Fe2P-type Pt2Ge (P-62m) was studied in r2SCAN, where its electronic density of states near the Fermi level (within about 0.4 eV) equals 0.221 states/eV per atom, its arithmetic mean of the Voigt and Reuss shear moduli equals 36.61 GPa, its Young's modulus (Voigt–Reuss–Hill average) equals 103.2 GPa, its stiffness matrix element C11 equals 228.7 GPa, its stiffness matrix element C12 equals 185.5 GPa and its stiffness matrix element C13 equals 173.6 GPa. Within PBEsol, tetragonal InMg2Y3 (P4/mmm, tetragonal) is found to have a K_0 of 51 GPa.